First-principles data

[LDA] antipolar Pbca polymorph of HfO2 co-substituted with gadolinium (12.5% of metal sites) and titanium (6.25% of metal sites) and compensated by oxygen vacancies (3.12% of oxygen sites), cell and ions relaxed to zero stress, single Hf26Gd4Ti2O62 SQS cell (remark: not checked against measurements; the polar phase is strongly distorted): relative energy (polar Pca2_1 phase = 0) = -9.5 meV per formula unit
[ωB97M-V//ωB97X-D3(BJ)] the reactant complex of the gas-phase protolysis Ga(CH3)3 + N2H4 → Ga(NH2NH)(CH3)2 + CH4, singlet (remark: not checked against measurements): relative enthalpy at 298 K (vs. separated reactants) = -75.8 kJ/mol
[transition-state theory on r²SCAN+rVV10] amorphous SiO2 with 4.1 OH per nm², reaction O-[C4H12NSi]* + HfCl4 → O-HfCl3* + [C4H12NSi]Cl at a full inhibitor layer of bis(dimethylamino)dimethylsilane (bound by SiMe2(NMe2)2 + H* → SiC4H12N* + C2H7N; 2.1 per nm²), less one molecule per cell,, 1.45 nm² cell, gas at 10 Pa (remark: not checked against measurements; one patch of a glass that a learned potential made; the reference layer relaxed to a lower form; the slab has a lower form; with estimated vibrations): log10 of the net turnover frequency in s⁻¹ at 150 °C, neglecting competing reactions = -9.6, log10 of the net turnover frequency in s⁻¹ at 250 °C, neglecting competing reactions = -7.7, log10 of the net turnover frequency in s⁻¹ at 350 °C, neglecting competing reactions = -6.6
[r²SCAN on HSE06 geometries] ZnO, magnesium replacing zinc next to a zinc vacancy, 0 charge state, S = 1, near-C1 symmetry: total net spin on magnesium atoms = 0.00 electrons, total net spin on oxygen atoms = 1.83 electrons, total net spin on zinc atoms = 0.17 electrons
[r2SCAN] non-crystalline InGaZnO4 formed by cooling at 270 kelvin per picosecond, O atom (bonded to 1 In and 2 Ga; 3.13 Å from the defect) at an O vacancy (charge 0; the missing O was bonded to 2 In and 1 Ga; nearest metals In at 1.0 Å, In at 2.2 Å, Ga at 2.9 Å, Ga at 3.4 Å and Zn at 3.7 Å) (remark: not checked against measurements; a learned potential made the glass; the structure isn't a minimum in HSE06; with the core hole its sign may differ): O 1s BE shift (initial state only) vs. mean O BE of the defect-free film = -0.20 eV, ΔEB(O 1s, initial state) with respect to the same site in the defect-free cell = -0.33 eV
[HSE06] Si_3≡Si• defect near the interface of the La-doped HfO2/SiO2/Si(001) stack, depth 0.7 Å in the Si, lower (001) face against SiO2, interface 4 (remark: one site in one model): total spin magnetic moment (q = +1) = 0.00 Bohr magnetons, Si–Si bond length, the shortest bond of the Si atom, in charge state +1 = 2.311 Å, partial charge of the silicon atom from intrinsic atomic orbitals, charge state +1 = 0.22 e
[HSE06 + one-dimensional multiphonon theory] β-Si3N4, nitrogen vacancy next to a silicon vacancy, on N bonded to 3 Si at 1.73 Å on average, magnetization 2 μB per cell at charge +1 and 1 μB per cell at charge 0 (remark: from an extrapolated curve; such values missed their lab check badly, and real capture can be far faster): direct multiphonon-emission cross section for valence-band hole capture at 300 K, q = 0 = 6.5e-15 cm², direct multiphonon-emission cross section for valence-band hole capture at 150 K, q = 0 = 8.7e-15 cm², direct multiphonon-emission cross section for valence-band hole capture at 450 K, q = 0 = 5.7e-15 cm², hole capture coefficient Cp at 300 K by direct multiphonon capture, initial charge state 0 = 7.5e-08 cm³/s, local Arrhenius activation energy of the cross-section for capturing a hole at charge 0, near 300 K = -0.01 eV
[r²SCAN+rVV10//PBE0-D3(BJ)] gas-phase reaction Al(iPr-amd)I2 → AlHI2 + CH3CH(CH3)NC(CH3)NC(CH3)CH3, iPr-amd: N,N'-diisopropylacetamidinate (remark: not checked against measurements): ΔH_298K of reaction = 317.5 kJ/mol
[ωB97M(2) with measured sublimation enthalpies and rev-vdW-DF2's formation energy of the solid] reaction 5/6 [Al(N(CH3)2)3]2(g) + 1/2 [CoCl2]2(g) → CoAl(s) + 2/3 AlCl3(g) + 5 CH3NCH2(g) + 5/2 H2(g) (remark: the same calculation in ωB97M-V missed its lab check): ΔH(298 K) of reaction = 5.30 eV
[B3LYP-D4/C-PCM with no outer waters] [Sb(SO4)(OH)(H2O)2](aq), seesaw, singlet, ligand bound by 1 sulfuryl O; ligand, in any protonation state: sulfate: highest harmonic vibrational frequency = 3801 cm-1
[transition-state theory on RPBE with r²SCAN+rVV10's prefactor] a single Ir adatom at an A step (with a square microfacet), with Zn in every second site of its edge, of Ir(111) (remark: the same calculation in r2SCAN+rVV10 missed its lab check on barriers; the adatom is metastable, as it's lower once it enters or rearranges the surface; the added element's arrangement is assumed): rate constant k(25 °C) per path for terrace hops = 13000 s⁻¹, rate constant k(100 °C) per path for terrace hops = 590000 s⁻¹, rate constant k(250 °C) per path for terrace hops = 4.8e+07 s⁻¹, rate constant k(400 °C) per path for terrace hops = 5.5e+08 s⁻¹
[optB88-vdW//rev-vdW-DF2] CH3CH(ads) → CH3C(ads) + H(ads) on Al-terminated RuAl(100) (remark: the same calculation in rev-vdW-DF2 missed its lab check): barrier height from the adsorbed reactant to the transition state = 1.52 eV
[CCSD(T)//ωB97X-D3(BJ)] gas-phase dissociation InHEt → InEt + H (remark: not checked against measurements): BDE(0 K) = 1.38 eV
[harmonic transition-state theory on RPBE//rev-vdW-DF2] dissociation of adsorbed Si3H8 into adsorbed SiH3SiH2 and SiH3 on the Si-terminated CoSi2(111) surface: log₁₀ of the surface reaction probability per collision from the gas phase at 300 °C = -15.9
[optB88-vdW//rev-vdW-DF2] C2H6* on Mo(110) (remark: the same calculation in rev-vdW-DF2 missed its lab check on binding energies): adsorption free energy in the harmonic approximation at 200 °C and 10 Pa = 0.66 eV, adsorption free energy in the harmonic approximation at 300 °C and 10 Pa = 0.85 eV, adsorption free energy in the harmonic approximation at 400 °C and 10 Pa = 1.03 eV
[HSE06-D3(BJ)//r²SCAN+rVV10] Cl-capped silicon (100)-(2×1) surface, one Cl on each atom of the dimers, reaction Cl* + Ge2H6 → H* + GeH2(GeH3)Cl, 1.18 nm² of surface per supercell (remark: r2SCAN+rVV10 missed its lab check on barriers): activation barrier relative to the adsorbed state = 1.51 eV, transition-state energy relative to the separated reactants = 1.18 eV
[r²SCAN-D4//ωB97X-D3(BJ)] the gas-phase dissociative electron attachment e⁻ + InMe(OSiMe3) → In(OSiMe3)⁻ + CH3 (remark: not checked against measurements): minimum energy thermochemically required for the reaction at 0 K = 0.15 eV
[a collision-limit estimate on r²SCAN-D4//PBE0-D3(BJ) with Lindemann falloff] gas-phase reaction N2 → 2 N (remark: not checked against measurements): log k upper limit (base 10, k in s⁻¹) at 300 °C and 100 Pa N2 = -75.9
[HSE06 (partly with r²SCAN force constants) + T-matrix and Boltzmann transport] 4H-SiC (P63mc, #186), silver replacing silicon, 4H, Si(h) site, neutral charge state, 3 unpaired electrons, defect concentration 1×10²⁰ cm⁻³, directionally averaged (remark: the same calculation in r2SCAN missed its lab check; leaves out scattering by the defect's spin or reorientation; from a small supercell, whose images affect the defect strongly): phonon thermal conductivity degradation (T = 300 K) = 65 %, excess thermal resistivity at 300 K = 4.0 m K/kW
[HSE06 on r²SCAN geometries] amorphous oxide with a metal composition of In:Ga:Zn = 1:1:2, Zn atom (bonded to 4 O; 3.95 Å from the defect) at an O vacancy (charge 0; the missing O was bonded to 2 Ga and 1 Zn; nearest metals Ga at 1.5 Å, Ga at 1.8 Å, Ga at 3.2 Å, Zn at 3.3 Å and Zn at 3.4 Å) (remark: such values missed their lab check; a learned potential made the glass; includes a lasting rearrangement of the glass): ⁶⁷Zn quadrupolar coupling constant C_Q = -17.6 MHz
[r2SCAN] N substituting for O in a stack of amorphous HfO2 sandwiched between TiN(001) electrodes, with 5.2 nm⁻² of excess O, in a-HfO2, 4.7 Å from the outermost atomic plane of the electrode at interface 1, coordinated by 3 Hf, 8.6×10¹³ cm⁻² (remark: one site in one model): formal charge state of the defect at the electrode's EF = -1 e, number of electrons transferred from the defect to the electrode (Bader) = -0.30, qB(N), the net Bader charge = -1.74 e, N–Hf bond length, the shortest bond of the N atom = 2.08 Å
[rev-vdW-DF2] reaction NiCp2* → Ni(cyclo[CCHCHCHCH])(Cp)* + H* on Ni/Si-terminated NiSi(111) precovered with 2.6 H per nm², slab area 1.54 × 10⁻¹⁴ cm² per cell (remark: this method missed its lab check on clean surfaces' barriers; any barrier to entering the layer is left out): apparent activation energy relative to the gas-phase reactant = -0.50 eV
[PBE0-D3(BJ)//ωB97X-D3(BJ)] gas-phase dissociative electron attachment e⁻ + SnH3(tBu) → SnH3⁻ + tBu (remark: not checked against measurements): minimum energy thermochemically required for the reaction at 0 K = 0.51 eV
[BEEF-vdW on rescaled rev-vdW-DF2 geometries] adsorbed O atom on IrSi(011) with Si termination, axes b < a < c, 1.3 O atoms/nm², most stable site (remark: the same calculation in rev-vdW-DF2 missed its lab check on pure metals): O adsorption energy E_ads referenced to gas-phase H2O minus H2 (negative values are exothermic) = 0.09 eV